First-principles data

With r²SCAN, we obtain for the (120) surface of LiNb2O5 (P1) (remark: may be polar) a surface energy of 0.92 J/m2.
With r²SCAN, we obtain for the (001) surface of Mg2HgZnS4 (I-42m) a surface energy of 0.66 J/m2.
With r²SCAN, we obtain for the (01-12) surface plane of Ti8C5 (R-3m) a surface energy of 2.08 J/m2.
Calculations on the (120) surface plane of Ti3Si (P42/n) with PBEsol yield a surface energy of 2.15 J/m2.
With r²SCAN, we obtain for the (010) surface plane of HfMoSb4 (Cm) a surface energy of 1.23 J/m2.
With r²SCAN, we obtain for the (001) surface of Ti4N5 (I4/m) a surface energy of 1.28 J/m2.
With r²SCAN, we obtain for the (011) surface plane of Ba4BiS2 (Cmcm) a surface energy of 0.44 J/m2.
With PBEsol, we obtain for the (0001) surface plane of Li2SrZn2Si2 (R-3m) a surface energy of 0.47 J/m2.
Calculations on the (001) surface of BaAgO2 (P4/mmm) with r²SCAN yield a surface energy of 0.85 J/m2.
Calculations on the (51-2) surface plane of LiTlCdSe3 (Cm) with r²SCAN+rVV10 yield a surface energy of 0.47 J/m2.
Calculations on the (010) surface of AgMoO2(AsO4) (P212121) with r²SCAN yield a surface energy of 0.33 J/m2.
Calculations on the (110) surface plane of pyrite-type GeO2 with r²SCAN yield a surface energy of 1.06 J/m2.
With r²SCAN, we obtain for the (10-10) surface plane of La3Ga5SnO14 (P321) a surface energy of 1.32 J/m2.
Calculations on the (010) surface plane of AgAsSe (Pnma) with r²SCAN yield a surface energy of 0.33 J/m2.
Calculations on the (10-11) surface plane of Hf2NiAl3 (R-3m) with r²SCAN yield a surface energy of 1.94 J/m2.
With r²SCAN, we obtain for the (010) surface plane of Cu2ZnSnSe2S2 (Pmn21) a surface energy of 0.19 J/m2.